Computed values

We ran ωB97M-V//ωB97X-D3(BJ) on the gas-phase dissociative electron attachment e⁻ + Hf(NMe2)(OH)2 → Hf(NMe2)(OH)⁻ + OH (remark: not checked against measurements) and found that its thermochemical onset at 0 K is 5.36 eV.
When the N-O pair, with N interstitial and O substituting off-center for Ir, in Ir (Fm-3m) (108-site supercell, 3.11 Å apart, sharing no host neighbours, N beside 4 Ir, O beside 3 Ir) is calculated with PBEsol on rescaled r2SCAN geometries (remark: not checked against measurements; may include binding to the vacancy beside O; the interaction reaches far, so further shells and periodic images may matter), the Eb (positive if bound) is 0.337 eV.
We ran r2SCAN on a Ga atom (neighbours O at 1.85, 1.87 and 1.89 Å; nearest metal Ga at 2.86 Å; 1.81 Å from the defect) with the most spin in its sphere at an O vacancy holding one H (charge 0; as H on metal; the missing O was bonded to 3 Ga; nearest metals Ga at 1.7 Å, Ga at 1.8 Å, Ga at 2.1 Å, Ga at 3.4 Å and Ga at 3.4 Å) in am-Ga2O3 (remark: not checked against measurements; a learned potential made the glass; this method's Ga and In couplings were 30 to 70% too small in two measured radicals; the isotropic part lacks core polarization; this form is never the stable one in HSE06) and found that its isotropic hyperfine coupling a_iso of gallium-69 is 2497 MHz, its ⁶⁹Ga hyperfine tensor principal component with the smallest absolute value is 2424 MHz, its principal ⁶⁹Ga HFCC (middle in magnitude) is 2427 MHz and its ⁶⁹Ga hyperfine tensor eigenvalue of greatest magnitude is 2640 MHz.
When a Ga atom (bonded to 5 O; to 4 O without the defect; 2.65 Å from the defect) at interstitial H (charge -1; as a hydroxyl; nearest metals Ga at 2.6 Å, Zn at 2.6 Å, Ga at 2.7 Å, Zn at 2.7 Å and In at 3.0 Å) in a-InGaZnO4 cooled at a rate of 270 × 10¹² K/s is calculated with r2SCAN (remark: such values missed their lab check; a learned potential made the glass; it may ionize in a larger cell; metals trap two of the electrons, and in HSE06 such forms are almost never as stable as charge +1; includes a lasting rearrangement of the glass; the sign means little, as η is near 1), the ⁷¹Ga quadrupole coupling C_Q (eQV_zz/h) is 9.6 MHz and the quadrupolar asymmetry parameter ηQ is 0.92.
When the gas-phase ligand-exchange reaction TaI5 + SiH3N(CH3)2 → Ta(N(CH3)2)I4 + SiH3I is calculated with r2SCAN-D4//ωB97X-D3(BJ) (remark: not checked against measurements), the heat of reaction ΔH at 298 K is -41.6 kJ/mol.
We ran ωB97M-V//ωB97X-D3(BJ) on the reactant complex of the gas-phase reaction Hf(CH3O)3Cp + SiH(NH2)3 → HfH(CH3O)2Cp + Si(NH2)3(OCH3) (singlet; second reactant: a molecular model of a hydride on nitride; surface modeled: silicon nitride) (remark: not checked against measurements) and found that its ΔH_298 with respect to the isolated reactants is -47.2 kJ/mol.
When an O atom (neighbours Zn at 1.95 Å (which has 4 O), Zn at 1.99 Å (4 O), Zn at 2.06 Å (4 O), In at 2.22 Å (4 O); 2.88 Å from the defect) at an O vacancy holding one H (charge 0; as H on metal; the missing O was bonded to 1 In and 3 Zn; nearest metals In at 1.9 Å, Zn at 1.9 Å, In at 2.4 Å, In at 2.6 Å and Zn at 3.2 Å) in amorphous In-Zn-O with In:Zn = 1:2 is calculated with LAK on r2SCAN geometries (remark: not checked against measurements; a learned potential made the glass; it may ionize in a larger cell; this form is never the stable one in HSE06), the one-third of the trace of the ¹⁷O hyperfine tensor is -46.2 MHz, the ¹⁷O hyperfine principal value (smallest in magnitude) is -36.9 MHz, the ¹⁷O hyperfine principal value (intermediate in magnitude) is -37.3 MHz and the ¹⁷O hyperfine tensor eigenvalue of greatest magnitude is -64.5 MHz.
When an aluminum vacancy defect in Ni-Al compound Ni2Al3 (P-3m1) (site of multiplicity 2 and symmetry 3m.) is calculated with r2SCAN + dilute-defect thermodynamics (remark: this method missed its lab check on diffusion in compounds), the apparent activation energy of defect formation at 300 °C in the perfectly stoichiometric compound is 3.07 eV, the E_f^eff (300 °C, 0.2 at.% excess Al) is 3.30 eV and the E_f^eff (300 °C, 0.2 at.% excess Ni) is 2.69 eV.
When an Sc adatom on suspended graphene with a double vacancy in which 4 of the edge carbons are substituted by O is calculated with HSE06+rVV10 on r2SCAN+rVV10 geometries (remark: not checked against measurements; leaving the opening costs more), the Eb for penetration through the sheet, from the landing site is 0.91 eV and the through-sheet diffusion barrier from the deepest site is 1.36 eV.
We ran rev-vdW-DF2 on the reaction HiPr-amd* → iPr-amd* + H* on Co(0001) (HiPr-amd: N,N'-diisopropylacetamidine, iPr-amd: N,N'-diisopropylacetamidinate) and found that its breaking N-H bond distance at the TS is 1.38 Å, its transition-state imaginary-mode wavenumber with immobile slab atoms, sign dropped is 1165 cm⁻¹, its net adsorbate charge at the transition state from Bader analysis is -0.31 e and its ΔZPE‡ (forward) is -0.19 eV.
When the Y-Pd-In compound Y2Pd2In (P4/mbm) (r2SCAN structure) is calculated with r2SCAN + spin-orbit coupling + Boltzmann transport with a constant mean free path (remark: the same calculation in r2SCAN missed its lab check), the 295 K Hall concentration (unsigned, from the mean Hall coefficient) is 8.75 ×10²² cm⁻³ and the Hall mobility μH at 295 K per nanometer of mean free path is 0.365 cm2/V·s.
We ran rev-vdW-DF2 on r2SCAN+rVV10 geometries on the reaction Si-CH3 + HF → Si-F + CH4 of one molecule with one Si-CH3 bond in a-SiC:H with 42 at.% H (modeled as Si40C44H60) (at one 1.88 Å bond picked as typical, with the attacked Si bonded to 1 H and 3 C, and the leaving C to 3 H and 1 Si at angles of 109°, 111° and 115° to the bond) (remark: not checked against measurements; the glass is a bond-switching model) and found that its encounter complex energy relative to the infinitely separated molecule and glass is 0.27 eV.
When the titanium–antimony neutral-atom pair in isolation (lowest electronic state found, relative to the separate atoms) is calculated with scalar-relativistic Hartree-Fock (remark: not checked against measurements), the interatomic potential energy U(r) at r = 2 Å is 4.492 eV, the interatomic potential energy U(r) at r = 2.2 Å is 1.967 eV and the interatomic potential energy U(r) at r = 2.4 Å is 0.703 eV.
We ran harmonic transition-state theory on RPBE//rev-vdW-DF2 on the reaction SiICH2CHCH2* → CH2CHCH2* + SiI* on Ni-terminated δ-Ni2Si(100) (axes b < a < c) (remark: a bond is so stretched that an adsorbate may be little more than its pieces; the saddle has no imaginary mode on a rigid slab; an earlier saddle may be higher) and found that its log10 of the reverse rate coefficient in s⁻¹ per surface site at 300 °C, for unit coverages of the reacting species is 6.4.
We ran HSE06 ΔSCF on r2SCAN+rVV10 geometries on an N atom (in C6H20HfLaN3O2; bonded to 2 C and Hf; one of 2 alike) of the adsorbed product of the step La-O-H* + Hf(NMe2)4 → La-O-Hf(NMe2)3* + HNMe2 (earlier: LaCp3 binds at O-H and loses Cp as CpH, then H2O replaces the grafted group's Cp with OH, releasing CpH (twice)) on α-cristobalite SiO2(101) slab with single (Q3) silanols at a coverage of 4.9 nm⁻² (coverage 0.61 per nm²) (remark: not checked against measurements; the product may have lower forms; less sure, as electrons probably drifted into a level that the hole pulls down) and found that its shift of the nitrogen 1s binding energy from that of nitrogen bonded to 2 C and one Hf in tetrakis(dimethylamino)hafnium vapour is 0.25 eV.
We ran PBEsol on wurtzite AlN with Sc on 25% of the cation sites, with the dopants filling adjacent basal planes in turn (stress-free, Al36Sc12N48 cell, single domain) and found that its piezoelectric strain constant d33 is 8.2 pm/V, its piezoelectric strain constant d31 is -3.4 pm/V, its piezoelectric strain constant d15 is -6.7 pm/V and its d33,f with in-plane substrate clamping, along c is 5.34 pm/V.